Calculations on PbHfS3 (space group R3c) (-0.8% biaxial strain in the (0001) plane) with DFT (r2SCAN) yield a m_e* of 0.42 mₑ.
Calculations on γ-GaSe (space group R3m) (+2.4% uniaxial strain along [1-100], other dimensions held) with HSE06+D3 yield a mean nearest-neighbour (NN) spacing of 2.458 Å, a d_min(Se–first shell) of 2.465 Å and a maximum distance from Se to its first-shell neighbors of 2.482 Å.
Calculations on GeMn2Se4 (space group I-42m) with PBEsol+SOC yield a net magnetization of 0.00 μB per atom.
Calculations on C2KO2Rb (space group Cmcm) (+3% uniaxial strain along [010]) with PBEsol+D3(BJ) yield a computed lowest direct bandgap of 1.976 eV.
With DFT-PBEsol, we obtain for O6Pb2TiZr (space group Pmm2) (+0.75% biaxial strain in the (001) plane) a unit-cell edge length a of 4.042 Å, a lattice parameter b of 8.000 Å, a cell parameter along the c axis of 4.219 Å, a mass density of 7.906 g/cm3, a mean nearest-neighbour (NN) spacing of 2.040 Å and a d_min(Zr–first shell) of 1.972 Å.
Calculations on Cl6RaSi (space group R-3) with DFT (r2SCAN) yield a m_e* of 0.67 mₑ.
Calculations on Cu3HfTa2Zn6 (space group Cmm2) with DFT (r2SCAN) yield a mean atomic volume of 14.5 Å³ per atom.
Calculations on BiSbSe3 (space group C2/m) with mBEEF yield a m_e* of 0.22 mₑ.
With hybrid DFT (HSE06), we obtain for ilmenite-type NiO3Ti (-2% uniaxial strain along [0001]) an avg. transverse strain ε_T of 0.458 %.
Calculations on AgCo2Sb4 (space group R-3m) with DFT (r2SCAN) yield a mass density of 8.402 g/cm3, a mean nearest-neighbour (NN) spacing of 2.650 Å, a unit-cell edge length a of 4.231 Å, a cell parameter along the c axis of 27.25 Å and a mean distance between the Sb site and its first-shell neighbors of 2.922 Å.
Calculations on InNi3S2Sn (space group R-3m) (+0.75% biaxial strain in the (0001) plane) with HISS yield a mean atomic volume of 16.0 Å³ per atom.
Calculations on As2Ga3InP2 (space group Cm) with MACE-MPA-0 (machine-learned potential) yield a mean atomic volume of 23.6 Å³ per atom.